## SrFe(TeO₃)₂ in C2/c
r2SCAN+U results
electric field gradient V_zz at Te: -46.9 ×10²¹ V/m²
Te-site field-gradient asymmetry parameter: 0.46

## YAlSe₃ (yttrium aluminum selenide) in Pm
r2SCAN+rVV10 results
energy offset between the first and second valence bands: 0.20 eV